Computed values

Formula  Space group  Theory  Remark  Formation enthalpy [eV atom⁻¹]  observed
Sn3InAu4  Pmm2  HSE06 hybrid DFT  -  -0.16  -
GaTa3  Pmmn  r2SCAN+SOC  -  -0.05  -
Hg2BeTeSe2  Cmc21  r2SCAN meta-GGA  -  -0.38  -
Li3PSe4  Pmn21  HSE06 hybrid DFT  -  -0.88  -
ordered Cs0.5Rb0.25K0.25F  P2/m  GGA-PBEsol  -  -2.66  -
NiZr2Si  P21/m  MACE-MPA-0 (machine-learned potential)  -  -0.71  -
GaZnMo4C2  P-6m2  r2SCAN+rVV10  -  -0.10  -
SnCSi  Imm2  r2SCAN meta-GGA  -  0.58  -
ordered Cd0.5Zn0.5PbAs2  I-4  PET-OMAD-S (machine-learned potential)  -  0.07  -
PbCaSSe  R3m  r2SCAN meta-GGA  -  -1.51  -
In2GaAlSb4  P-4m2  GGA-PBEsol  -  -0.08  -
SnAgY2  Amm2  MACE-MPA-0 (machine-learned potential)  -  -0.55  -
ZnPdY  Cmcm  PET-OMAD-S (machine-learned potential)  -  -0.73  -
ordered Ga0.6Al0.4P0.8As0.2  R3m  AM05  doubtful: it includes the strain energy of another functional's geometry  -0.43  -
Sc2La2Ge2N  I4/mmm  MS-PBEl  -  -1.18  -
Ga3WHf2  R-3m  HSE06 hybrid DFT  -  -0.37  -
Y4VP2Se  P2/m  HSE06 hybrid DFT  -  -1.26  -
Ag3Sc2Au2Zn  P-4m2  r2SCAN meta-GGA  -  -0.41  -
BiIr4Sb3P4  P1  HSE06 hybrid DFT  -  -0.68  -
ordered In0.25Ga0.25Al0.5P0.5Sb0.5  P2  DFT-LDA  doubtful: it includes the strain energy of another functional's geometry  -0.21  -
TaMoO4  P-421m  vdW-DF2  -  -2.65  -
zinc-blende BP  F-43m  MS2  -  -0.53  formation enthalpy = -27.6 kcal/mol (cubic, 298 K)
CuZrBa  P4/nmm  BLYP  -  0.01  -
ordered In0.5Ga0.5BSb2  Amm2  PET-MAD-S 1.6 (machine-learned potential)  -  0.25  -
TaBaN2  R-3m  HSE06 hybrid DFT  -  -0.90  -
CuLaOS  Cmme  r2SCAN meta-GGA  -  -2.29  -
Ta2S5  C2/c  GGA-PBEsol  -  -0.80  -
ordered Ba0.5Sr0.25Ca0.25  F-43m  LAK  -  0.01  -
AlNiP  F-43m  DFT-LDA  -  -0.62  -
ReV3  P4/mmm  r2SCAN meta-GGA  -  -0.29  -
RhLuF6  R-3  GGA-PBEsol  -  -2.73  -
AlAu2Zn  Cm  r2SCAN meta-GGA  -  -0.28  -